La2PtPd2 (0 0 1) surface [Immm], 4.0 Å film / r2SCAN / surface energy σ 1.58 J/m²
MgTiZn2 (1 1 0) surface [Fm-3m], 4.5 Å film / mBEEF (remark: doubtful: it includes the strain energy of another functional's geometry) / surface energy σ 1.17 J/m²
V4NiGa (1 0 0) surface [Cmmm], 5.9 Å film / LDA (remark: doubtful: it includes the strain energy of another functional's geometry) / surface energy σ 2.75 J/m²
Nb2Co3Zn2 [R-3m], (11-20) surface, 10.5 Å film / r2SCAN / surface energy σ 2.12 J/m²